Calculated properties

Q: What does GGA-PBE give for 2H delafossite silver indium oxide (biaxial ε∥ = -2%, (0001) plane) (remark: doubtful: the gap is so narrow that the bands may be inverted)?
A: The hole mass (harmonic mean over directions) is 1.181 m_e.

Task: estimate the r²SCAN result for TiSi2O6 in C2 (+1% biaxial strain in the (100) plane, other dimensions held).
Answer: hole mass (harmonic mean over directions) 2.640 m_e

Q: What does GGA-PBE give for orthorhombic Sn2GeSiO8 in Pmmm (biaxial ε∥ = +2%, (100) plane)?
A: The hole mass (harmonic mean over directions) is 1.704 m_e, the energy relative to the unstrained cell is 6.798 meV/atom and the mean in-plane stress, positive in tension is 5.120 GPa.

Q: What does TPSS give for trigonal Hf2N2O in P-3m1?
A: The hole mass (harmonic mean over directions) is 0.306 m_e.

Q: What does WC give for trigonal SnPtS4 in P3m1 (remark: doubtful)?
A: The hole mass (harmonic mean over directions) is 1.083 m_e.

Task: estimate the AM05+U result for trigonal Hg2Zn2S3Se in P3m1.
Answer: hole mass (harmonic mean over directions) 0.192 m_e

Task: estimate the WC result for a 2D sheet of germanium monosulfide (GeS) (biaxial in-plane strain ε = +1.2%).
Answer: hole mass (harmonic mean over directions) 0.232 m_e

Task: estimate the GGA-PBEsol result for trigonal GeTiO4 in P312 (biaxial ε∥ = -0.5%, (0001) plane) (remark: doubtful).
Answer: hole mass (harmonic mean over directions) 2.492 m_e

Task: estimate the GGA-PBEsol result for trigonal Ga2AlN3 in P3m1 (at 9 GPa).
Answer: hole mass (harmonic mean over directions) 0.642 m_e

Task: estimate the mBJ result for trigonal AlBN2 in P3m1.
Answer: hole mass (harmonic mean over directions) 0.870 m_e

Q: What does GGA-PBE give for cubic potassium hexafluorosilicate (uniaxial strain ε = -0.8% along [001]) (remark: doubtful)?
A: The hole mass (harmonic mean over directions) is 6.283 m_e.

Task: estimate the GGA-PBEsol result for monoclinic Li4ScNbN4 in P2/m (uniaxial strain ε = -2% along [100]).
Answer: hole mass (harmonic mean over directions) 0.467 m_e, energy relative to the unstrained cell 2.439 meV/atom and uniaxial stress, positive in tension -3.909 GPa

Task: estimate the GGA-PBEsol result for triclinic La3Y3TaNbO14 in P1.
Answer: hole mass (harmonic mean over directions) 1.883 m_e

Task: estimate the GGA-PBE result for a sheet of BiSb3Te6.
Answer: hole mass (harmonic mean over directions) 0.495 m_e

Q: What does r²SCAN give for trigonal lanthanum lutetium oxide (LaLuO3) in P3m1?
A: The hole mass (harmonic mean over directions) is 1.252 m_e.

Q: What does LDA give for a sheet of ZrSn3S8 (+1.5% uniaxial strain in its plane, at right angles to a shortest lattice vector, other dimensions held) (remark: doubtful: the differences between the cells may be largely numerical noise or rounding)?
A: The hole mass (harmonic mean over directions) is 0.360 m_e.

Task: estimate the rev-vdW-DF2 result for rhombohedral arsenic triiodide (AsI3) in R-3 (at 1.5 GPa).
Answer: hole mass (harmonic mean over directions) 0.752 m_e

Task: estimate the GGA-PBE result for trigonal MgZnO2 in P3m1 (biaxial ε∥ = -0.8%, (0001) plane).
Answer: hole mass (harmonic mean over directions) 0.976 m_e, energy relative to the unstrained cell 1.073 meV/atom and mean in-plane stress, positive in tension -1.651 GPa

Q: What does PBE+D3(BJ) give for monoclinic Sn3PtS6Se2 in Cm (at 1 GPa)?
A: The hole mass (harmonic mean over directions) is 0.589 m_e.

Task: estimate the GGA-PBEsol result for orthorhombic Ga2B3P5 in Imm2 ([001] axis strained by +2.4%, remaining dimensions unchanged) (remark: doubtful: the gap is so narrow that the bands may be inverted).
Answer: hole mass (harmonic mean over directions) 0.301 m_e

Task: estimate the GGA-PBE result for rhombohedral InGaAl2O6 in R3 (remark: doubtful).
Answer: hole mass (harmonic mean over directions) 1.671 m_e

Task: estimate the LDA result for monoclinic CdHg5Te6 in C2 (+3% biaxial (001) strain at constant perpendicular cell length) (remark: doubtful: the gap is so narrow that the bands may be inverted).
Answer: hole mass (harmonic mean over directions) 0.503 m_e

Q: What does r²SCAN give for monoclinic HfSn2SiO8 in Pm?
A: The hole mass (harmonic mean over directions) is 1.783 m_e.

Task: estimate the vdW-DF-cx result for orthorhombic Lu3TaO7 in Cmmm (remark: doubtful).
Answer: hole mass (harmonic mean over directions) 1.473 m_e

Q: What does GGA-PBEsol give for orthorhombic Li2SrCdSb2 in Pmc2_1?
A: The hole mass (harmonic mean over directions) is 0.236 m_e, the shear modulus (Hill average) is 13.48 GPa, the Young's modulus (Hill average) is 35.32 GPa, the Poisson's ratio (Hill average) is 0.310 and the longitudinal speed of sound in a polycrystal is 3.125 km/s.

Task: estimate the LDA result for trigonal Al3P2As in P3m1.
Answer: hole mass (harmonic mean over directions) 0.311 m_e, shear modulus (Hill average) 47.03 GPa, Young's modulus (Hill average) 118.8 GPa, elastic constant C11 155.4 GPa and elastic constant C12 52.58 GPa

Q: What does GGA-PBEsol give for HgGa2S4 in P1 (remark: doubtful)?
A: The hole mass (harmonic mean over directions) is 0.456 m_e.

Q: What does revPBE give for trigonal KZnLaH6 in P3m1?
A: The hole mass (harmonic mean over directions) is 0.518 m_e.

Task: estimate the rSCAN result for a sheet of Bi2Sb4Te9 (-1% biaxial strain in its plane).
Answer: hole mass (harmonic mean over directions) 0.565 m_e

Task: estimate the GGA-PBE result for GeSn2N4 in I-42d (remark: doubtful).
Answer: hole mass (harmonic mean over directions) 1.609 m_e

Task: estimate the optB88-vdW result for cubic LiPb2O6I in Fm-3m (remark: doubtful).
Answer: hole mass (harmonic mean over directions) 1.824 m_e

Q: What does GGA-PBE give for monoclinic Ga3AlO6 in Cm ([100] axis strained by +3.6%, remaining dimensions unchanged) (remark: doubtful)?
A: The hole mass (harmonic mean over directions) is 3.767 m_e.